DFT results

At the DFT (PBEsol) level, MgTaPt$_2$ (space group Fm-3m) shows a density of states within about 0.2 eV of the Fermi level of 0.710 states/eV per atom and a mean Fermi velocity of 4.859 10⁵ m/s.
According to HSE12s, CsCl-type InSe (space group Pm-3m) has a density of states within about 0.2 eV of the Fermi level of 0.241 states/eV per atom and a mean Fermi velocity of 11.36 10⁵ m/s.